Within LAK, NbRuIrCu [Pmmm] is found to have a N(E) within ~0.2 eV of E<sub>F</sub> of 0.892 states/eV per atom and a mean Fermi speed of 2.904 10⁵ m/s.
Within r2SCAN+SOC, CsAgAsCl6 [C2] (+1% uniaxial strain along [001]) (remark: doubtful: the average over energy may be far from the value at the Fermi level itself, and can even change the other way) is found to have a N(E) within ~0.2 eV of E<sub>F</sub> of 0.583 states/eV per atom.
Within mBEEF, L12 CrPd<sub>3</sub> (+2.25% shear strain between [110] and [001]) (remark: not the ground state) is found to have a N(E) within ~0.2 eV of E<sub>F</sub> of 1.218 states/eV per atom, a mean Fermi speed of 2.817 10⁵ m/s, a spin polarization near the Fermi level of 38.87 %, a maximum local spin moment of 3.439 Bohr magnetons, a strain energy per atom of -0.095 meV atom⁻¹ and a τ of 1.389 GPa.
Within hybrid DFT (HSE06), AgCu<sub>5</sub> [P4/mmm, No. 123] (-1.5% uniaxial strain along [110]) is found to have a N(E) within ~0.2 eV of E<sub>F</sub> of 0.232 states/eV per atom.
Ca2Sn2GeP [P4mm] was studied in HSE03, where its N(E) within ~0.2 eV of E<sub>F</sub> equals 0.358 states/eV per atom.
NiZnSi [Pmmm, No. 47] (on the lattice of NiZnGa) was studied in DFT (r2SCAN), where its N(E) within ~0.2 eV of E<sub>F</sub> equals 0.441 states/eV per atom, its mean Fermi speed equals 6.279 10⁵ m/s and its maximum local spin moment equals 0.000 Bohr magnetons.
Within r2SCAN+SOC, Ta<sub>4</sub>Zr<sub>2</sub>C<sub>3</sub> [P31m, No. 157] is found to have a N(E) within ~0.2 eV of E<sub>F</sub> of 0.673 states/eV per atom.
Within LDA+SOC, LaMgAg [I4/mmm] is found to have a N(E) within ~0.2 eV of E<sub>F</sub> of 1.025 states/eV per atom.
beta-MoNi<sub>4</sub> was studied in vdW-DF2, where its N(E) within ~0.2 eV of E<sub>F</sub> equals 1.148 states/eV per atom.
Within DFT (PBEsol), VReSb<sub>4</sub> [Cm, No. 8] is found to have a N(E) within ~0.2 eV of E<sub>F</sub> of 0.600 states/eV per atom, a Voigt–Reuss–Hill shear modulus of 57.91 GPa, an E<sub>VRH</sub> of 148.2 GPa, a Poisson's ratio (Hill) of 0.280, a longitudinal wave speed c<sub>L</sub> in a polycrystal of 4.388 km s⁻¹ and a speed of sound (shear waves, polycrystal) of 2.426 km s⁻¹.
Within r2SCAN+SOC, Ta<sub>3</sub>Pd<sub>2</sub> [I4/mmm, No. 139] (-1% biaxial strain in the (001) plane) is found to have a N(E) within ~0.2 eV of E<sub>F</sub> of 0.643 states/eV per atom and an average in-plane normal stress (+ tensile, − compressive) of -2.596 GPa.
Within TPSS, Ti<sub>3</sub>Au [I4/mmm, No. 139] (on the lattice of Ti3Cu) is found to have a N(E) within ~0.2 eV of E<sub>F</sub> of 1.316 states/eV per atom.